[HSE06@PBE] Ga7 Te10 in No. 155: calculated bandgap energy = 1.60 eV
[DFT (PBEsol)] O6 Pb2 Ti1 Zr1 in No. 107, +0.8% uniaxial deformation along [001]: total energy per atom referenced to zero strain = 0.135 meV/atom, uniaxial normal stress (compression negative) = 0.608 GPa
[DFT (LDA)] Mn1 N1 P1 V1 in No. 9, biaxial ε∥ = +0.8%, (001) plane: atomic volume = 10.6 Å3/atom
[DFT (PBE)] Ag1 Ga1 in No. 166: E_form = -0.01 eV atom⁻¹
[HSEsol] Pt1 S2, two-dimensional structure: VBM depth below vacuum = 7.01 eV
[DFT (PBEsol)] Al1 Cu1 Mo1 Ni1 in No. 47, biaxial ε∥ = -0.5%, (001) plane: length of lattice vector a = 3.639 Å, b lattice parameter = 3.679 Å, c-axis lattice parameter = 3.822 Å, crystallographic density Dx = 7.957 g/cc, mean distance to the closest neighbouring atom = 2.587 Å, d_min(Cu–first shell) = 2.587 Å
[PET-OMat-S (machine-learned potential)] cuprite (Cu2O), strained +6.75% in shear between [001] and [110]: lowest zone-center optical phonon frequency (negative if imaginary) = 56.18 1/cm
[GFN1-xTB (tight binding)] GeSi2 in P3m1, -3% uniaxial strain along [0001]: atomic volume = 22.4 Å3/atom
[DFT (PBEsol)] Ge1 O6 Pb2 Zr1 in No. 38, biaxial ε∥ = -3.6%, (100) plane: total energy per atom referenced to zero strain = 16.70 meV/atom, average in-plane stress (σxx + σyy)/2 (tensile > 0) = -5.619 GPa
[DFT (PBEsol)] Br2 Co1, two-dimensional structure (remark: without LO-TO splitting): highest phonon wavenumber at q = 0 (without LO–TO splitting) = 218 1/cm
[PET-OMat-S (machine-learned potential)] Au3 Pd1 Sb1 in No. 10 (remark: without LO-TO splitting): highest phonon wavenumber at q = 0 (without LO–TO splitting) = 163 1/cm
[DFT (PBE)] Se8 Sn1 Ta3, two-dimensional structure: mean density of states in a window of roughly ±0.2 eV centred on EF = 0.433 states/eV per atom